Relaxed structures from a DFT study of the reaction O-ZnMe* + O3 → O-Zn(OOOMe)* (oxidant's insertion; following O-H* + ZnMe2 → O-ZnMe* + CH4; the grafted Zn is bonded to one O of the surface) on α-cristobalite SiO2(101) with 4.9 single silanols per nm²

They can include metastable forms and reference structures, such as a clean host or a free molecule. Learned potentials proposed many of the starting structures, and made any amorphous part.

A slab (CH18O67Si32Zn), relaxed in r2SCAN+rVV10 with the first 40 atoms held:
119
Lattice="12.8567 0 0 -2.0524 12.6918 0 0 0 25" pbc="T T F"
H 7.08 2.814 6
H 3.353 5.987 6
H -0.375 9.16 6
H 8.755 12.333 6
H 1.73 0.184 6.474
H 10.859 3.357 6.474
H 7.132 6.53 6.474
H 3.405 9.703 6.474
O 5.86 1.102 7.332
O 2.133 4.275 7.332
O 11.262 7.448 7.332
O 7.535 10.621 7.332
Si 6.589 2.542 7.355
Si 2.862 5.715 7.355
Si -0.866 8.888 7.355
Si 8.264 12.061 7.355
Si 2.254 0.294 7.843
O 9.266 0.518 7.774
Si 11.383 3.467 7.843
O 5.539 3.691 7.774
Si 7.656 6.64 7.843
O 1.812 6.864 7.774
Si 3.929 9.813 7.843
O 10.942 10.037 7.774
O 0 2.816 7.898
O 9.129 5.989 7.898
O 5.402 9.162 7.898
O 1.675 12.335 7.898
Si 5.232 0.017 8.345
O 2.383 1.84 8.29
Si 1.505 3.19 8.345
O 11.512 5.013 8.29
Si 10.634 6.363 8.345
O 7.785 8.186 8.29
Si 6.907 9.536 8.345
O 4.058 11.358 8.29
O 7.806 2.577 8.414
O 4.078 5.75 8.414
O 0.351 8.923 8.414
O 9.48 12.096 8.414
Si 9.108 1.72 8.853
O 10.407 2.676 8.865
Si 5.379 4.896 8.854
O 6.681 5.85 8.862
Si 1.649 8.063 8.851
O 2.952 9.02 8.862
Si 10.778 11.236 8.854
O -0.776 12.192 8.863
O 5.227 0.635 9.845
O 1.516 3.827 9.825
O 10.65 7.01 9.821
O 6.949 10.193 9.814
O 1.459 7.457 10.334
O 10.565 10.652 10.343
O 8.925 1.148 10.357
O 5.204 4.349 10.363
O 9.198 5.35 11.24
O 5.444 8.537 11.186
Si 6.255 9.935 11.235
Si 4.528 0.435 11.287
O 0.057 2.175 11.258
Si 0.84 3.595 11.267
Si 9.978 6.77 11.262
O 1.666 11.736 11.31
O -0.179 4.808 11.587
O 8.951 7.974 11.592
O 5.233 11.151 11.55
O 3.594 1.695 11.652
Si 9.401 1.368 11.891
Si 5.668 4.587 11.899
Si 1.922 7.71 11.866
Si 11.055 10.851 11.877
O 3.398 7.104 12.129
O -0.35 10.203 12.1
O 10.862 0.758 12.168
O 7.13 3.965 12.168
O 2.046 9.279 12.184
O -1.676 12.421 12.235
O 9.49 2.929 12.271
O 5.798 6.158 12.269
Si 4.934 7.517 12.348
O 5.71 0.406 12.429
Si 12.423 1.113 12.39
O 1.991 3.631 12.397
Si 8.683 4.323 12.391
O 11.134 6.796 12.392
O 7.387 9.953 12.386
Si 1.182 10.634 12.43
Si -0.397 5.934 12.736
Si 8.718 9.094 12.741
Si 5.025 12.269 12.686
O 8.329 0.571 12.825
Si 3.338 2.828 12.8
O 4.599 3.842 12.847
O 0.877 6.925 12.822
O 9.979 10.096 12.83
O 8.937 5.008 13.847
O 5.157 8.28 13.783
O -0.188 1.764 13.86
O 1.398 11.178 13.902
H 6.056 8.214 14.137
H 4.843 10.522 14.109
O 4.692 11.483 14.115
H 0.712 1.703 14.211
O 3.031 2.181 14.241
H 9.849 4.971 14.17
O -0.752 5.22 14.157
O 8.347 8.374 14.155
H 8.734 7.51 14.331
H -0.291 4.406 14.381
Zn 2.701 12.155 14.677
H 3.792 1.891 14.811
O 5.135 1.146 15.47
H 5.059 12.429 16.676
O 4.806 0.794 16.82
O 3.026 12.052 16.894
H 4.567 10.822 17.294
C 4.379 11.896 17.34
H 4.465 12.25 18.365
